{"compound": "CoSn₃F₃", "space_group": "Im3̄, no. 204", "method": "r2SCAN+rVV10", "formation energy [eV per atom]": -1.58}
{"compound": "Pb₃CdS₄", "space_group": "Pm3̄m, no. 221", "method": "r2SCAN+rVV10", "formation energy [eV per atom]": -0.63}
{"compound": "Mg₃Ge₂", "space_group": "R3̄c, no. 167", "method": "DFT (r2SCAN)", "formation energy [eV per atom]": -0.21}
{"compound": "NaSrTa₂O₆", "space_group": "R3̄, no. 148", "method": "DFT (PBEsol)", "formation energy [eV per atom]": -2.86}